First-principles data

Cd3HgS2Te2 (space group P3m1), at 6 GPa
functional: PET-MAD-S 1.6 (machine-learned potential)
remark: without LO-TO splitting
maximum zone-center phonon frequency (no LO-TO splitting): 304 cm^-1

rhombohedral BaCrF₆ (space group R-3m, no. 166), at p = 4 GPa
functional: DFT-r2SCAN
spin polarization near EF: 100 %
largest single-site spin moment (m_max): 1.772 μB